Computed values

According to r²SCAN, Mo5C2 [C2/c] has an energy of the lowest-lying plasmon of 23.69 eV and a spectral width of the indefinite-permittivity range of 0.00 eV.
At the r²SCAN level, ErPdIn [P-62m] shows an energy of the lowest-lying plasmon of 12.34 eV.
According to r²SCAN, monoclinic C1 N1 V4 [No. 14] has an energy of the lowest-lying plasmon of 12.92 eV and a spectral width of the indefinite-permittivity range of 0.00 eV.
According to r²SCAN, hexagonal Ca5Rh19P12 (calcium rhodium phosphide) [No. 189] has an energy of the lowest-lying plasmon of 19.49 eV and a spectral width of the indefinite-permittivity range of 0.00 eV.
At the r²SCAN level, Mn6Ni16As7 [Fm-3m] shows an energy of the lowest-lying plasmon of 19.38 eV.
According to r²SCAN, Fe6GaSi [P4/mmm] has an energy of the lowest-lying plasmon of 18.67 eV and a negative of the ratio of the real to the imaginary part of the permittivity at 633 nm of 0.01.
According to r2SCAN+rVV10, Rb3Sb2OCl10 [I4/mmm] has an energy of the lowest-lying plasmon of 0.61 eV, an onset of interband transitions of 5.11 eV and an energy width of the transparent range above the plasmon of 4.51 eV.
According to r²SCAN, cubic intermetallic Nb6PdAu [No. 200] has an energy of the lowest-lying plasmon of 16.31 eV.
According to r²SCAN, hexagonal intermetallic Hf5Sn4 [No. 193] has an energy of the lowest-lying plasmon of 16.52 eV and a spectral width of the indefinite-permittivity range of 0.00 eV.
According to r²SCAN, orthorhombic Sc3Ni4Si4 (scandium nickel silicide) [No. 71] has an energy of the lowest-lying plasmon of 17.48 eV and a spectral width of the indefinite-permittivity range of 0.00 eV.
At the r²SCAN level, C15 CuBe2 shows an energy of the lowest-lying plasmon of 18.21 eV.
According to r²SCAN, Y2IrAgC [P4/mmm] has an energy of the lowest-lying plasmon of 7.95 eV.